DFT results

DD-RSH-CAM predicts that Li on Al's site in Al8SbAs7 [F-43m] (an ordered alloy, on the 16e site with 4 As neighbours at a mean 2.48 Å) (remark: this charge state isn't settled) has a dNN(Li–As) at q = -2 of 2.47 Å and an off-center distance of the Li dopant, charge state -2 of 0.04 Å.